DFT results

With r²SCAN+D3(BJ), we obtain for triclinic InAlSe2 (#1) (remark: doubtful: the cell and its end members may not have kept one structure) a mixing energy relative to InSe and AlSe in the C2/m structure of -14.07 meV atom⁻¹.